Task: estimate the r²SCAN result for the B1 YN (110) surface (10.3 Å slab).
Answer: average nearest-neighbour interatomic distance 2.281 angstrom, film thickness measured between the outermost atomic centers 8.439 angstrom and minimum interatomic distance 2.247 angstrom

Task: estimate the GGA-PBEsol result for the TiSe (100) surface (No. 62) (6.4 Å slab).
Answer: average nearest-neighbour interatomic distance 2.485 angstrom, film thickness measured between the outermost atomic centers 6.660 angstrom and minimum interatomic distance 2.446 angstrom

Task: estimate the GGA-PBEsol result for the Hg$_{3}$Zn$_{2}$SeTe$_{4}$ (11-20) surface (No. 160) (6.6 Å slab).
Answer: average nearest-neighbour interatomic distance 2.620 angstrom, film thickness measured between the outermost atomic centers 5.065 angstrom and minimum interatomic distance 2.420 angstrom

Task: estimate the GGA-PBE result for the (001) surface of wolframite-type ScTaO4 (P2/c) (5.1 Å film).
Answer: average nearest-neighbour interatomic distance 1.908 angstrom, film thickness measured between the outermost atomic centers 4.245 angstrom and minimum interatomic distance 1.836 angstrom

Task: estimate the r²SCAN+D3(BJ) result for an isolated sheet of HfS$_{3}$ (No. 11) (1 layer thick).
Answer: average nearest-neighbour interatomic distance 2.322 angstrom, out-of-plane distance between the outermost atoms 5.853 angstrom, length of lattice vector a 3.584 angstrom and lattice constant b 5.099 angstrom

Q: What does GGA-PBEsol give for the Cu$_{2}$GeSe$_{3}$ (010) surface (No. 9) (11.8 Å slab)?
A: The average nearest-neighbour interatomic distance is 2.364 angstrom, the film thickness measured between the outermost atomic centers is 10.28 angstrom and the minimum interatomic distance is 2.325 angstrom.

Q: What does GGA-PBE give for the InGaAsSb (11-20) surface (No. 160) (8.8 Å slab)?
A: The average nearest-neighbour interatomic distance is 2.576 angstrom, the film thickness measured between the outermost atomic centers is 7.210 angstrom and the minimum interatomic distance is 2.455 angstrom.

Q: What does GGA-PBEsol give for the HfTaNbC$_{3}$ (010) surface (No. 44) (6.7 Å slab)?
A: The average nearest-neighbour interatomic distance is 2.178 angstrom, the film thickness measured between the outermost atomic centers is 4.604 angstrom and the minimum interatomic distance is 2.081 angstrom.

Task: estimate the DFT-LDA result for the WCoAl (0001) surface (No. 151) (8.5 Å slab).
Answer: average nearest-neighbour interatomic distance 2.468 angstrom, film thickness measured between the outermost atomic centers 7.106 angstrom and minimum interatomic distance 2.391 angstrom

Q: What does PBE+D3(BJ) give for an isolated sheet of HfZrSe$_{2}$Te$_{2}$ (No. 12) (1 layer thick)?
A: The average nearest-neighbour interatomic distance is 2.747 angstrom, the out-of-plane distance between the outermost atoms is 3.772 angstrom, the length of lattice vector a is 3.759 angstrom and the lattice constant b is 6.627 angstrom.

Q: What does rev-vdW-DF2 give for an isolated sheet of Fe$_{2}$AsI (No. 99) (3 ML)?
A: The average nearest-neighbour interatomic distance is 2.482 angstrom, the out-of-plane distance between the outermost atoms is 15.92 angstrom and the mean interlayer spacing ⟨d⟩ is 6.140 angstrom.

Q: What does PBE+D3(BJ) give for an isolated sheet of 2H-LaBr$_{2}$ (4 ML)?
A: The average nearest-neighbour interatomic distance is 3.034 angstrom, the out-of-plane distance between the outermost atoms is 24.52 angstrom and the mean interlayer spacing ⟨d⟩ is 6.890 angstrom.

Task: estimate the GGA-PBE result for the (111) surface of YB6 (Pm-3m) (7.1 Å film).
Answer: average nearest-neighbour interatomic distance 1.797 angstrom, film thickness measured between the outermost atomic centers 5.477 angstrom and minimum interatomic distance 1.615 angstrom

Task: estimate the GGA-PBEsol result for the Ge$_{2}$N$_{2}$O (110) surface (No. 36) (4.9 Å slab).
Answer: average nearest-neighbour interatomic distance 1.776 angstrom, film thickness measured between the outermost atomic centers 3.281 angstrom and minimum interatomic distance 1.753 angstrom

Task: estimate the DFT-LDA result for the LaLuN$_{2}$ (110) surface (No. 123) (9.9 Å slab).
Answer: average nearest-neighbour interatomic distance 2.309 angstrom, film thickness measured between the outermost atomic centers 7.763 angstrom and minimum interatomic distance 2.161 angstrom

Q: What does GGA-PBEsol give for the (001) surface of Ta3Ge4Si2 (C222) (13.3 Å film)?
A: The average nearest-neighbour interatomic distance is 2.613 angstrom, the film thickness measured between the outermost atomic centers is 11.45 angstrom and the minimum interatomic distance is 2.520 angstrom.

Task: estimate the GGA-PBEsol result for the FeRu (001) surface (No. 227) (5.5 Å slab) (remark: not the ground state).
Answer: average nearest-neighbour interatomic distance 2.456 angstrom, film thickness measured between the outermost atomic centers 3.569 angstrom and minimum interatomic distance 2.387 angstrom

Task: estimate the r²SCAN result for an isolated sheet of SnPt$_{2}$S$_{2}$Te$_{4}$.
Answer: average nearest-neighbour interatomic distance 2.556 angstrom, out-of-plane distance between the outermost atoms 3.189 angstrom, length of lattice vector a 6.682 angstrom, lattice constant b 11.60 angstrom and avg. distance from Te to its 3 NNs 2.760 angstrom

Task: estimate the GGA-PBE result for the (001) surface of KO4Cl (Pnma) (11.2 Å film).
Answer: average nearest-neighbour interatomic distance 1.701 angstrom, film thickness measured between the outermost atomic centers 10.39 angstrom and minimum interatomic distance 1.447 angstrom

Q: What does GGA-PBEsol give for the PdSeS (100) surface (No. 29) (8.5 Å slab)?
A: The average nearest-neighbour interatomic distance is 2.274 angstrom, the film thickness measured between the outermost atomic centers is 6.816 angstrom and the minimum interatomic distance is 2.216 angstrom.

Task: estimate the GGA-PBEsol result for the CdSnP$_{2}$ (11-20) surface (No. 156) (8.3 Å slab).
Answer: average nearest-neighbour interatomic distance 2.473 angstrom, film thickness measured between the outermost atomic centers 7.110 angstrom and minimum interatomic distance 2.396 angstrom

Task: estimate the r²SCAN result for the Hf$_{3}$Zr$_{2}$N$_{5}$ (010) surface (No. 71) (4.5 Å slab).
Answer: average nearest-neighbour interatomic distance 2.212 angstrom, film thickness measured between the outermost atomic centers 2.572 angstrom and minimum interatomic distance 2.155 angstrom

Task: estimate the GGA-PBEsol result for the Cd$_{3}$Zn$_{2}$S$_{5}$ (010) surface (No. 8) (5.9 Å slab).
Answer: average nearest-neighbour interatomic distance 2.358 angstrom, film thickness measured between the outermost atomic centers 4.435 angstrom and minimum interatomic distance 2.247 angstrom

Task: estimate the GGA-PBE result for the (11-20) surface of B2PSb (P3m1) (8.7 Å film).
Answer: average nearest-neighbour interatomic distance 2.005 angstrom, film thickness measured between the outermost atomic centers 7.652 angstrom and minimum interatomic distance 1.857 angstrom